Argon interstitial migration in rock-salt magnesium monoxide (path: the lowest for long-range travel, charge 0) was studied in hybrid DFT (HSE06) (remark: not checked against measurements), where its migration energy ΔE_m equals 0.47 eV.